Simulation summary

transition-state theory on ωB97M-V//r²SCAN+rVV10 predicts that the reaction O-H* + SiMe2(tBu)(NMe2) → O-SiMe2(tBu)* + HNMe2 (SiMe2(tBu)(NMe2) = (tert-butyl)(dimethylamino)dimethylsilane) on a-SiO₂ with an OH site density of 4.1 sites/nm² (at a gas pressure of 10 Pa, in a 1.45 nm² simulation cell) (remark: r2SCAN+rVV10 missed its lab check on sticking probabilities; a lower path may exist; one patch of a glass that a learned potential made; the slab has a lower form) has an Arrhenius activation energy for reaction from the adsorbed state (250 °C) of 0.77 eV, a base-10 logarithm of the unimolecular rate constant from the adsorbed state in s⁻¹ at 250 °C of 4.6, a decadic logarithm of the reverse reaction rate constant, k in s⁻¹, at 250 °C of -1.9 and a log10 of the fraction of impinging molecules that react at 250 °C of -5.6.
transition-state theory on HSE06-D3(BJ)//r²SCAN+rVV10 gives the reaction NH2* + CF3COOH → O2CCF3* + NH3 on amorphous Si3N4 with 4.3 NH2 and 4.3 NH per nm² (1.16 nm² cell, gas at 10 Pa) (remark: r2SCAN+rVV10 missed its lab check on sticking probabilities; its edge-sharing tetrahedra may be unusually reactive; one patch of a glass that a learned potential made; the slab has a lower form) an Arrhenius activation energy for reaction from the adsorbed state (250 °C) of 0.69 eV, a base-10 logarithm of the unimolecular rate constant from the adsorbed state in s⁻¹ at 250 °C of 5.9, a decadic logarithm of the reverse reaction rate constant, k in s⁻¹, at 250 °C of 2.1 and a log10 of the fraction of impinging molecules that react at 250 °C of -3.3.